Computed values

Crystal  Space group  Functional  Result
Tb2GeB2O8  Pbcn  r²SCAN  conduction-band effective mass along c 0.62 m_e; electron effective mass along [010] 0.63 m_e; electron effective mass along the a axis 0.93 m_e
C7H7MgNO6  C2/c  r²SCAN+rVV10  electron m* at 5° relative to the c axis 2.6 m_e; me* at 5° from the (100) plane normal 4.3 m_e; electron effective mass along [010] 4.8 m_e
Sr4As2O  I4/mmm  r²SCAN+rVV10  ab-plane effective electron mass 0.23 m_e; conduction-band effective mass along c 0.88 m_e
C12H8MnN2O4  C2/c  r²SCAN+rVV10  me* (13° from [100]) 1.3 m_e; me* at 13° from the ab-plane normal 1.6 m_e; electron effective mass along [010] 2.7 m_e
Na2SnO3  C2/m  r²SCAN  electron effective mass along the a axis 0.33 m_e; electron effective mass along [010] 0.34 m_e; out-of-plane (⊥ ab) electron effective mass m* 0.40 m_e
Sc2Se3  P21/m  r²SCAN+rVV10  electron effective mass along [010] 0.63 m_e; electron effective mass along the a axis 0.64 m_e; out-of-plane (⊥ ab) electron effective mass m* 8.7 m_e
Sr3Nd2UAs6  C2/m  r²SCAN+rVV10  electron effective mass along [010] 14 m_e; me* (5° from [100]) 16 m_e; me* at 5° from the ab-plane normal 22 m_e
KScPuCl6  P-31c  r²SCAN+rVV10  ab-plane effective electron mass 12 m_e
Y4MnOSe6  P63mc  r²SCAN  ab-plane effective electron mass 6.8 m_e; conduction-band effective mass along c 1.9 m_e
Ba2NpMoO6  I4/m  r²SCAN+U  ab-plane effective electron mass 3.7 m_e
KLiSn2Cl6  P1  r²SCAN+rVV10  effective electron mass at 13° to the [110] direction 0.61 m_e; effective electron mass at 12° to the [1−10] direction 0.70 m_e; me* at 5° from the ab-plane normal 3.6 m_e
SrFeRhO6  P312  r²SCAN+U  ab-plane effective electron mass 8.5 m_e
C16H12Br2F2S2  P-1  r²SCAN+rVV10  me* at 10° from b 0.72 m_e; me* at 9° from the ab-plane normal 2.4 m_e; me* at 15° from the (100) plane normal 2.8 m_e
Rb3OCl  Pnma  r²SCAN+rVV10  electron effective mass along the a axis 0.39 m_e; conduction-band effective mass along c 0.40 m_e; electron effective mass along [010] 0.40 m_e
RbTlS4  P1  r²SCAN+rVV10  effective electron mass at 27° to the [110] direction 0.63 m_e; effective electron mass at 20° to the [101] direction 0.77 m_e; effective electron mass at 3° to the [1−1−1] direction 1.5 m_e
Ca2ScInO5  Cmc21  r²SCAN  electron effective mass along the a axis 0.35 m_e; electron effective mass along [010] 0.42 m_e; conduction-band effective mass along c 0.51 m_e
C12H12BrP  C2/m  r²SCAN+rVV10  electron effective mass along [010] 1.2 m_e; me* at 5° from the (100) plane normal 1.9 m_e; electron m* at 5° relative to the c axis 12 m_e
Co3Fe(PO4)4  Pm  r²SCAN+U  electron effective mass m* parallel to the reciprocal axis a* 8.2 m_e
C11H15NO3  P-1  r²SCAN+rVV10  me* at 30° from the (100) plane normal 2.5 m_e; effective electron mass at 7° to the [1−11] direction 3.2 m_e; me* at 20° from b 33 m_e
CaH3SBr3  Cm  r²SCAN+rVV10  electron effective mass along [010] 0.56 m_e; electron effective mass along the a axis 1.7 m_e; conduction-band effective mass along c 11 m_e
C4H6CoO6  P21/c  r²SCAN+U+rVV10  effective electron mass at 21° to the [10−1] direction 48 m_e
C11H9CeN2O7  P-1  r²SCAN+rVV10  me* at 10° from the ab-plane normal 5.2 m_e; me* (9° from [100]) 11 m_e
C13H16I2N4O  P-1  r²SCAN+rVV10  electron m* at 4° relative to the c axis 2.9 m_e; effective mass of electrons in the [1−10] direction 5.6 m_e; effective electron mass at 25° to the [110] direction 43 m_e
Fr3MnH5  I4/mcm  r²SCAN+rVV10  ab-plane effective electron mass 3.6 m_e; conduction-band effective mass along c 4.1 m_e